Simulation summary

InAuHf [F-43m], +2% biaxial strain in the (001) plane / DFT (r2SCAN) / mass density: 12.05 g cm⁻³ / mean NN distance: 2.801 Å / minimum distance from Au to its nearest neighbors: 2.801 Å / largest Au–ligand distance in the first coordination shell: 2.801 Å / (001) out-of-plane strain: -1.930 %
SrPbF6 (strontium hexafluoroplumbate) [R-3] / DFT (r2SCAN) / mass density: 4.147 g cm⁻³ / mean NN distance: 2.114 Å / minimum distance from Pb to its nearest neighbors: 2.071 Å / largest Pb–ligand distance in the first coordination shell: 2.071 Å
Al2InN3 [Cc] / DFT (r2SCAN) / mass density: 4.899 g cm⁻³ / mean NN distance: 1.927 Å / unit-cell edge length a: 5.590 Å / b lattice parameter: 9.730 Å / lattice parameter c: 5.554 Å / β angle of the conventional unit cell: 108.9 °
SnO2 (tin dioxide) [C2/m] / hybrid DFT (HSE06) / mass density: 5.979 g cm⁻³ / unit-cell edge length a: 5.933 Å / lattice parameter c: 5.575 Å / β angle of the conventional unit cell: 120.5 ° / average of the 6 shortest interatomic distances from the Sn site: 2.067 Å; vs expt.: SnO2 (tetragonal, P42/mnm): density = 6.85 g/cm³ (298 K)